First-principles data

Crystal, Method, "d(C_ads–Ir_surf), shortest [Å]", "d(O_ads–Ir_surf), shortest [Å]", Carbon–hydrogen bond length in the adsorbate [Å], Length of the C–C bond in the adsorbed state [Å], Carbon–oxygen bond length in the adsorbate [Å]
CH3CO adsorbed on Ir(100), rev-vdW-DF2, 2.10, 2.13, 1.10, 1.50, 1.41